Computed values

Calculations on cubic V6NiAs (space group Pm-3) with r²SCAN yield a nearest neighbours (V–V) of 2.31 Å, a nearest neighbours (V–Ni) of 2.61 Å and a nearest neighbours (V–As) of 2.63 Å.
With r2SCAN+rVV10, we obtain for triclinic NaHgBr3 (space group P-1) a nearest neighbours (Hg–Br) of 2.54 Å and a nearest neighbours (Na–Br) of 2.86 Å.
Calculations on tetragonal Fr3AmF8 (space group I4/mmm) with r²SCAN yield a nearest neighbours (Am–F) of 2.19 Å and a nearest neighbours (Fr–F) of 3.08 Å.
With r²SCAN, we obtain for tetragonal Nb5Bi4 (space group I4/m) a nearest neighbours (Nb–Bi) of 2.89 Å and a nearest neighbours (Nb–Nb) of 2.95 Å.
Calculations on cubic MgRhSn (space group F-43m) with r²SCAN yield a nearest neighbours (Mg–Rh) of 2.69 Å and a nearest neighbours (Rh–Sn) of 2.69 Å.
Calculations on monoclinic BaSr2Sn3O9 (space group C2) with r²SCAN yield a nearest neighbours (Sn–O) of 2.05 Å, a nearest neighbours (Sr–O) of 2.53 Å and a nearest neighbours (Ba–O) of 2.66 Å.
With r²SCAN, we obtain for orthorhombic ScAgGa (space group Imm2) a nearest neighbours (Ag–Ga) of 2.57 Å and a nearest neighbours (Sc–Ga) of 2.95 Å.
With r²SCAN, we obtain for CoRuIr4 (space group Cmc21) a nearest neighbours (Co–Ir) of 2.65 Å, a nearest neighbours (Ir–Ir) of 2.65 Å and a nearest neighbours (Ru–Ir) of 2.65 Å.
With r²SCAN, we obtain for hexagonal LaZrZn4 (space group P6/mmm) a nearest neighbours (Zn–Zn) of 2.51 Å, a nearest neighbours (Zr–Zn) of 2.89 Å and a nearest neighbours (La–Zn) of 3.37 Å.
With r2SCAN+rVV10, we obtain for Tl2ScSnSe4 (space group P2/m) a nearest neighbours (Sc–Se) of 2.73 Å, a nearest neighbours (Sn–Se) of 2.82 Å and a nearest neighbours (Tl–Se) of 3.20 Å.
With r2SCAN+rVV10, we obtain for Tl4La3YS8 (space group R-3m) a nearest neighbours (Y–S) of 2.78 Å, a nearest neighbours (La–S) of 2.87 Å and a nearest neighbours (Tl–S) of 3.23 Å.
With r²SCAN, we obtain for rhombohedral Zr4C3N (space group R-3m) a nearest neighbours (Zr–C) of 2.29 Å and a nearest neighbours (Zr–N) of 2.36 Å.
Calculations on monoclinic Zr2TiTe6 (space group C2/m) with r2SCAN+rVV10 yield a nearest neighbours (Ti–Te) of 2.80 Å and a nearest neighbours (Zr–Te) of 2.88 Å.
With r²SCAN, we obtain for hexagonal Ti3Co2Ga3 (space group P-62m) a nearest neighbours (Ti–Co) of 2.49 Å and a nearest neighbours (Co–Ga) of 2.60 Å.
With r²SCAN, we obtain for tetragonal CaAu2Si2 (space group I4/mmm) a nearest neighbours (Si–Si) of 2.31 Å, a nearest neighbours (Au–Si) of 2.55 Å and a nearest neighbours (Ca–Si) of 3.28 Å.
Calculations on TlH2PO3Se (space group Cm) with r²SCAN yield a nearest neighbours (H–O) of 1.01 Å, a nearest neighbours (P–O) of 1.53 Å, a nearest neighbours (P–Se) of 2.15 Å and a nearest neighbours (Tl–O) of 2.91 Å.